First-principles data

1. bare W(110) slab, MoO2Br2 adsorbed on a full inhibitor layer of aniline (bound by aniline → C6H6N* + ½ H2; 2.7 per nm²), less one molecule per cell,, 1.48 nm² periodic slab model: transition-state theory on r²SCAN+rVV10 (remark: not checked against measurements; with estimated vibrations) Arrhenius activation energy of molecular desorption (400 °C) 5.80 eV, log10 of the prefactor of molecular desorption in s⁻¹ (400 °C) 19.1, log10 of the rate constant of molecular desorption in s⁻¹ (250 °C) -36.8, log10 of the rate constant of molecular desorption in s⁻¹ (400 °C) -24.3, log10 of the rate constant of molecular desorption in s⁻¹ (550 °C) -16.4
2. amorphous Si3N4, surface groups: 4.3 NH2/nm² + 4.3 NH/nm², reaction N-H* + Ru(EtCp)2 → N-Ru(EtCp)* + EtCpH (Ru(EtCp)2 = bis(ethylcyclopentadienyl)ruthenium) at a full inhibitor layer of 1,2-ethanedithiol (bound by ethanedithiol + NH2* → C2H5S2* + NH3; 3.4 per nm²), 1.16 nm² periodic slab model: HSE06-D3(BJ)//r²SCAN+rVV10 (remark: not checked against measurements; its edge-sharing tetrahedra may be unusually reactive; one patch of a glass that a learned potential made; the reference layer relaxed to a lower form; the slab has a lower form) reaction energy (from the separated reactants to the adsorbed products) 2.20 eV
3. Ru(0001), with a quarter layer of O in hcp hollows (2×2), reaction Ru(EtCp)2 → C14H17Ru* + H* (by C-H scission, on the surface's metal atoms; Ru(EtCp)2 = bis(ethylcyclopentadienyl)ruthenium) at a full inhibitor layer of butanethiol (bound by BuSH → C4H9S* + ½ H2; 5.7 per nm²), less one molecule per cell,, 1.76 nm² cell: r²SCAN+rVV10 (remark: not checked against measurements; the reference layer relaxed to a lower form) reaction energy (from the separated reactants to the adsorbed products) 0.96 eV
4. amorphous HfO2 with 6.7 OH per nm², reaction O-H* + Hf(NMe2)4 → O-Hf(NMe2)3* + HNMe2 (Hf(NMe2)4 = tetrakis(dimethylamido)hafnium) at a full inhibitor layer of isopropanol (bound by iPrOH + OH* → C3H7O* + H2O; 5.0 per nm²), less one molecule per cell,, 1.19 nm² cell, gas at 10 Pa: transition-state theory on optB88-vdW//r²SCAN+rVV10 (remark: not checked against measurements; one patch of a glass that a learned potential made; with estimated vibrations) Arrhenius activation energy of the reaction from the adsorbed state (250 °C) 2.45 eV, log10 of the rate constant of the reaction from the adsorbed state in s⁻¹ (250 °C) -13.7, log10 of the reverse rate constant in s⁻¹ (250 °C) 9.1, log10 of the reaction probability per collision (250 °C) -24.8